Computed values

We ran r2SCAN+rVV10 on RaCaSbH (space group P4/nmm) and found that its elastic bulk modulus is 34 GPa, its shear modulus is 22 GPa and its tensile modulus is 54 GPa.